DFT results

The etch step (*Ge)2(*GeH)SiF + HF(g) + H2O(g) → (*Ge)(*GeH)SiF2 + *GeH + H2O(g) (HF breaking the Si-Ge back bond, with H2O as the proton's relay; Ge in place of three of the site's Si neighbours) on Si(100)-(2×1) passivated with one H per dimer atom (two per dimer) (1.18 nm² cell) was studied in r²SCAN+rVV10, where its zero-point contribution to E_coads of both molecules before reaction equals 0.18 eV and its zero-point energy correction to the reaction energy, from separated reactants to separated products equals 0.01 eV.
The etch step (*O)2SiF2 + HF(g) + H2O(g) → (*O)SiF3 + *OH + H2O(g) (HF breaking the Si-O back bond, with H2O as the proton's relay; once the site has reacted with 1 HF) on hydroxylated α-cristobalite SiO2(101) surface with a single-silanol density of 4.9 OH/nm² (1.63 nm² cell) was studied in r²SCAN+rVV10, where its zero-point contribution to E_coads of both molecules before reaction equals 0.18 eV and its zero-point energy correction to the reaction energy, from separated reactants to separated products equals 0.10 eV.